Mn3AlTe6 (space group Pm, no. 6) (calculated at 300 K) was studied in r²SCAN+rVV10, where its third-order force as a percentage of the second-order force for classical thermal displacements equals 24, its four-phonon percentage of the total scattering rate of heat-carrying phonons equals 11 and its percentage contribution of tunneling to thermal conductivity equals 5. Within HSE06+SOC, electron carriers in SrLaAgSeS2 (space group Cmcm, no. 63) is found to have a thermopower S with 1e+18 carriers/cm³ at 300 K of -499 μV K⁻¹, a thermopower S with 1e+19 carriers/cm³ at 300 K of -303 μV K⁻¹, a thermopower S with 1e+20 carriers/cm³ at 300 K of -125 μV K⁻¹ and a thermopower S with 1e+21 carriers/cm³ at 300 K of -35 μV K⁻¹. Electron carriers in Ca3Si3O8(OH)2 (space group P-1, no. 2) was studied in r²SCAN+SOC, where its thermopower S with 1e+18 carriers/cm³ at 600 K equals -491 μV K⁻¹, its thermopower S with 1e+19 carriers/cm³ at 600 K equals -295 μV K⁻¹ and its thermopower S with 1e+20 carriers/cm³ at 600 K equals -122 μV K⁻¹. Within DFT (r2SCAN), Zn3GaRhO6 (space group R3m, no. 160) (remark: signs depend on the cell's orientation) is found to have a 51 component of the linear electro-optic tensor r of -0.49 pm/V, a 13 component of the linear electro-optic tensor r of -0.44 pm/V, a 33 component of the linear electro-optic tensor r of -0.42 pm/V and a 22 component of the linear electro-optic tensor r of -0.22 pm/V. Within HSE06+SOC, p-type carriers in barite-type BaBeF4 (remark: The holes are so heavy that they may hop rather than move in bands, which the calculation assumes) is found to have a thermopower S with 1e+18 carriers/cm³ at 900 K of 936 μV K⁻¹, a thermopower S with 1e+19 carriers/cm³ at 900 K of 738 μV K⁻¹, a thermopower S with 1e+20 carriers/cm³ at 900 K of 539 μV K⁻¹ and a thermopower S with 1e+21 carriers/cm³ at 900 K of 341 μV K⁻¹. CsH2F3 (space group P212121) was studied in DFT (r2SCAN), where its elastic constant C44 equals 3.4 GPa, its elastic constant C55 equals 4.5 GPa and its elastic constant C66 equals 4.2 GPa. Ba2ScO3F (space group I4mm) (at 300 K) was studied in DFT (r2SCAN), where its heat-carrier mean free path (median) equals 22 nm, its median phonon group velocity (heat-carrying modes) equals 2.6 km/s and its median relaxation time τ of the heat carriers equals 7.8 ps. Within DFT (r2SCAN), antiperovskite Sc3InN is found to have an average phonon frequency of the Sc atoms of 224 1/cm, an average phonon frequency of the In atoms of 122 1/cm and an average phonon frequency of the N atoms of 448 1/cm. Within DFT (r2SCAN), Zr6CoAs2 (space group P-62m, no. 189) is found to have an average on-site harmonic force constant for zirconium of 144 N/m, an average on-site harmonic force constant for cobalt of 98 N/m and an average on-site harmonic force constant for arsenic of 136 N/m. Within DFT (r2SCAN), BiU2N2 (space group I4/mmm, no. 139) is found to have a magnetization M of 0.61 μB/atom. Within r²SCAN+rVV10, Sr2N (space group R-3m, no. 166) is found to have an ω_max of 419 1/cm, a first moment of the normalized phonon density of states of 185 1/cm, an equivalent Debye temperature for the first phonon frequency moment of 355 K, a maximum phonon gap of 55 1/cm, a zero-point energy of 34.4 meV atom⁻¹ and a constant-volume specific heat capacity at 298 K of 0.364 kJ/(kg K). Within HSE06+SOC, p-type carriers in chondrodite (Mg5Si2O8F2) is found to have a max. power factor/τ (T = 300 K) of 9.1 ×10¹⁰ W/(m K² s), a max. power factor/τ (T = 600 K) of 12 ×10¹⁰ W/(m K² s) and a max. power factor/τ (T = 900 K) of 14 ×10¹⁰ W/(m K² s).